{"compound": "3R-ZrCl2", "space_group": "R3m", "method": "rev-vdW-DF2", "theoretical band gap [eV]": 0.81}
{"compound": "GaTeCl", "space_group": "Pnnm", "method": "r²SCAN, averaged at 300 K", "mean hole effective mass mh* [m₀]": 0.492}
{"compound": "TlNbS2", "space_group": "P63/mmc", "method": "r²SCAN", "E_form [eV/atom]": -1.05}
{"compound": "HgPd5P", "space_group": "P4/mmm", "method": "r²SCAN", "ρ [g/cc]": 11.57, "formation energy with respect to competing phases [meV atom⁻¹]": -32, "energy of cohesion [eV/atom]": 3.89, "total DOS at the Fermi energy [per eV per atom]": 0.35}